Computed values

Task: estimate the r²SCAN result for the point defect P_O in cubic Ru4Cu3O12 [Im-3] (1 in 24).
Answer: substitution energy 2.35 eV

Task: estimate the PBEsol result for tetragonal Ti2Au2AlTl [P-4m2].
Answer: shear modulus (Hill average) 46.69 GPa, Young's modulus (Hill average) 124.2 GPa, energy of mixing from TiAuAl and TiAuTl in the F-43m structure -5.364 meV/atom, Poisson's ratio (Hill average) 0.330, longitudinal speed of sound in a polycrystal 4.254 km/s and transverse speed of sound in a polycrystal 2.142 km/s

Task: estimate the PBEsol+D3(BJ) result for the neutral point defect Sb_P (site 2 of 2) in monoclinic Ga7P2As2Sb3 [Cm] (28-atom cell, from the pure elements) (remark: doubtful: it includes the strain energy of another functional's geometry).
Answer: formation energy 0.36 eV

Q: What does r2SCAN+D3(BJ)-ATM give for Br substituting for S (site 2 of 3) in Ag2CdGeS4 [Pmn21] (1 in 16) (remark: doubtful: it includes the strain energy of another functional's geometry)?
A: The substitution energy is 0.84 eV.

Q: What does PBEsol+DMFT give for V7Ge [Pm-3]?
A: The largest lasting moment of a d shell in the paramagnet is 0.218 μB and the largest instantaneous moment of a d shell is 1.902 μB.

Task: estimate the TASK result for the point defect Te_I (next to 5 Na and 1 Tl) in orthorhombic Na3TlI4 [Cmmm] (6.25% Te).
Answer: net spin moment of the cell 0.984 μB and largest spin moment on one atom 0.354 μB

Task: estimate the SevenNet-0 (machine-learned potential) result for the tetragonal HfNbTi3C5 (110) surface [I4mm] (4.4 Å film).
Answer: surface energy 1.66 J/m²

Q: What does HSE12s give for LaCo2Zn5 [Immm]?
A: The density of states within about 0.2 eV of the Fermi level is 0.404 states/eV per atom.

Q: What does PBEsol give for the neutral point defect V_Ga in tetragonal Mg5In4Ga [P4/mmm] (40-atom cell, from the pure elements) (remark: doubtful)?
A: The formation energy is 0.78 eV.

Q: What does r2SCAN+SOC give for orthorhombic Sr2TaNb4CO8 [Imma] (close pair)?
A: The density of states within about 0.4 eV of the Fermi level is 0.217 states/eV per atom.

Task: estimate the r2SCAN+SOC result for the (100) surface of HfZrBi [I4mm] (11.2 Å film).
Answer: work function 3.70 eV

Q: What does vdW-DF-C09 give for the tetragonal NbAu4 (110) surface [I4/m] (9.0 Å film)?
A: The work function is 4.83 eV.

Q: What does PET-OMat-S (machine-learned potential) give for cubic CaPdBi [F-43m]?
A: The formation energy is -0.71 eV per atom.

Q: What does PBEsol give for monoclinic Hf2Ta3 [C2/m]?
A: The formation energy is 0.11 eV per atom.

Task: estimate the HISS result for monoclinic Pd8SbP2 [C2/m].
Answer: density of states within about 0.4 eV of the Fermi level 0.268 states/eV per atom

Q: What does PBEsol give for the neutral point defect Pd_i in tetragonal LuPd2Si2 [I4/mmm] (25-atom cell)?
A: The density of states within about 0.4 eV of the Fermi level is 0.447 states/eV per atom.